First-principles data

crystal	symmetry	system	functional	result
CuPtHf₂	Fm-3m, no. 225	-	r2SCAN meta-GGA	elastic shear modulus 31 GPa; modulus of elasticity in tension 87 GPa
SnRb₂I₆	Fm-3m, no. 225	-	r2SCAN meta-GGA	elastic shear modulus 5 GPa; modulus of elasticity in tension 14 GPa
geikielite (MgTiO3)	R-3	-	PBE0	electronic contribution to the dielectric constant 4.09; min. optical phonon freq. (Γ point) 225 cm^-1; highest optical phonon frequency for q → 0 including the nonanalytic term 832 cm^-1
InTe₂ (130)	Cmcm, no. 63	-	r2SCAN meta-GGA	surface energy σ 0.20 J/m2
Ag₂AsSe₃	P-1, no. 2	-	r2SCAN meta-GGA	average volume per atom 24.6 Å3/atom
α-SnO	P4/nmm, no. 129	-	r²SCAN+rVV10	fully quasi-harmonic mean linear thermal expansivity at T = 300 K computed with r2SCAN 20.6 10⁻⁶/K; fraction of the positive contribution to thermal expansion canceled by modes with negative Grüneisen parameters at 300 K (r2SCAN) 0.00 %; Young's modulus × (r2SCAN+vdW average linear CTE at 300 K)² 21.7 J/(m³ K²)
Sc2CO	R-3m	-	r²SCAN+rVV10	bulk modulus K 176 GPa
ReSrN₃	C2/c, no. 15	gap: own, wavelength: 2000, pitch: 900, height: 1000	Meep, on r²SCAN+rVV10	flat-lens zone efficiency at λ = 2000 nm 68 %